PBEsol+DMFT gives RhCaCl₆ (space group R-3) a largest screened d-shell local moment in the paramagnetic phase of 0.525 μ_B, a largest instantaneous d-shell magnetic moment of 1.369 μ_B and a mass enhancement m*/m of 1.544.

PBEsol gives beta-MnO₂ an a-axis lattice constant of 4.376 angstrom, a unit-cell parameter c of 2.831 angstrom, a D_calc of 5.325 g cm⁻³ and an avg. NN distance rNN of 1.867 angstrom. Measurements on it find a = 4.388, c = 2.865 Å (pyrolusite, 298 K, X-ray diffraction) and a density of 5 g/cm³ (pyrolusite).